| crystal | space group | case | functional | result |
|---|---|---|---|---|
| Au₃La₂RhZn₄ | P4̄m2 | - | DFT (r2SCAN) | density of states at the Fermi energy 0.53 per eV per atom |
| Ba₂In₇Sn | P4̄m2 | - | DFT (r2SCAN) | density of states at the Fermi energy 0.27 per eV per atom |
| Ba₃MgO₉W₂ | C2 | - | r2SCAN+U | conduction-band density-of-states effective mass 4.1 m0; N_C (300 K) 2.1e+20 cm^-3; ΔE to next CB (same spin) 0.42 eV; effective mass (holes) 3.3 m0; hole DOS effective mass 2.7 m0; N_v at 300 K 1.1e+20 cm^-3 |
| Ba₆Hf₅S₁₆ | I4/mmm | - | r2SCAN+rVV10 shifted to the HSE06 gap | zero-frequency electronic refractive index 2.66; clamped-ion dielectric permittivity ε(∞) 7.07; 589 nm refractive index 3.10; birefringence in the long-wavelength limit 0.009; Δn(589 nm) 0.001; direct optical absorption onset E_onset at 1 μm⁻¹ 1.96 eV |
| BCo₂NiSc | P4/mmm | - | DFT (r2SCAN) | spectral reflectance R(λ) at 450 nm 47 %; spectral reflectance R(λ) at 550 nm 54 %; spectral reflectance R(λ) at 633 nm 53 %; spectral reflectance R(λ) at 650 nm 53 % |
| AcNiO₆Re | P312 | - | r2SCAN+U | conduction-band density-of-states effective mass 0.67 m0; N_C (300 K) 1.4e+19 cm^-3; ΔE to next CB (same spin) 0.53 eV; E_CBM(opposite spin) − E_CBM 0.07 eV; effective mass (holes) 4.4 m0; hole DOS effective mass 4.0 m0 |
| Pt3Ga2As | Cmcm | - | DFT (r2SCAN) | nearest-neighbour Pt–As distance 2.52 Å; nearest-neighbour Pt–Ga distance 2.56 Å |
| YMo2Al4 | I4/mmm | - | DFT (r2SCAN) | ΔE_f -0.4 eV atom⁻¹ |
| PdPt₃Rh₂ | P4/mmm | - | DFT (r2SCAN) | real part of the dielectric constant at a wavelength of 633 nm -26; dielectric loss factor ε″ at 633 nm wavelength 24 |
| F₂Na₂O₈SiU₂ | I4₁/amd | - | DFT (r2SCAN) | conduction-band density-of-states effective mass 21 m0; N_C (300 K) 2.4e+21 cm^-3; energy distance from the lowest conduction band to the next 0.00 eV; effective mass (holes) 2.0 m0; hole DOS effective mass 5.0 m0; N_v at 300 K 2.8e+20 cm^-3 |
| MnPtSb₂Ti₂ | R3m | - | DFT (r2SCAN) | site-resolved magnetic moment (Mn) 2.47 Bohr magnetons |
| InLa₂Sn | Imma | - | DFT (r2SCAN) | logarithmic derivative of the magnetic moment with respect to volume 0.25; bulk modulus 53.5 GPa |
| CsRbPuO3 | C2/c | - | DFT (r2SCAN) | μ_0M 0.32 T |
| Ca₂CuN₂ | I4/mmm | - | DFT (r2SCAN) | C_abs/V of a small sphere in water (400–700 nm) 7.5 μm²/μm³; C_abs/V of a small sphere in water (700–1350 nm) 11 μm²/μm³ |
| BCrNb | Pnma | - | DFT (r2SCAN) | CIELAB lightness 79; a* value -1; b* coordinate in CIELAB colour space 2; metric chroma C*_ab 2 |
| ZrTi2Al3 | Cmmm | - | DFT (r2SCAN) | bulk elastic modulus 112 GPa |
| Li₂Ni₃O₈Rh | C2/m | - | r2SCAN+U | distance to the convex hull 16 meV atom⁻¹; mass density 5.11 g/cc |
| SrCaAg2Sb2 | P-3m1 | - | r2SCAN+rVV10 shifted to the HSE06 gap | theoretical absorption onset relative to the band gap 0.79 eV; direct optical absorption onset E_onset at 10 μm⁻¹ 1.93 eV; α_direct at λ = 589 nm 15 per μm; ideal solar cell efficiency for a 0.5 μm thick absorber with direct absorption only 2.8 % |
| In₄Sr | I4/mmm | - | DFT (r2SCAN) | interband ε_2 at 0.5 eV 56; interband ε_2 at 0.75 eV 24; interband ε_2 at 1 eV 18; interband ε_2 at 1.25 eV 27; interband ε_2 at 1.5 eV 30; interband ε_2 at 2 eV 28 |
| O₇P₂VZn | P1̄ | - | r2SCAN+U | elastic constant C45 -18.5 GPa; elastic constant C46 4.0 GPa; elastic constant C56 -7.4 GPa |
| O₄RuTi | Cmmm | - | DFT (r2SCAN) | ρ × λ (worst axis) 501 ×10⁻¹⁶ Ω m² |
| LaPdRuY | F4̄3m | recoil-free γ-ray resonance absorption by ruthenium-99 | DFT (r2SCAN) | Ru isomer shift δ (vs. Ru metal) 0.05 mm/s; quadrupolar coupling constant at the Ru nucleus 0.00 mm/s |
| Ba₂GaO₆Pt | R3̄m | - | DFT (r2SCAN) | magnitude of m_s(Pt) with SOC 0.24 Bohr magnetons; total m_s (with SOC) 0.73 μB per formula unit |
| BaMgInSn2 | I-4m2 | - | DFT (r2SCAN) | interband ε_2 at 3 eV 16; interband ε_2 at 5 eV 4.5 |